{"formula": "Ga3TlGe4Te4", "sg": "P1", "xc": "PBE+D3(BJ)", "unit-cell parameter a [Å]": 4.122, "b-axis length [Å]": 7.153, "cell parameter along the c axis [Å]": 11.87}